Simulation summary

Within PBE, CaLaCu4Ge4 in C2/m is found to have an a of 11.10 Å, a b-axis lattice constant of 4.204 Å, a lattice parameter c of 8.383 Å, a density of 6.626 g/cm3, a mean nearest-neighbour distance of 2.611 Å and a lattice parameter β (conventional cell) of 112.0 deg.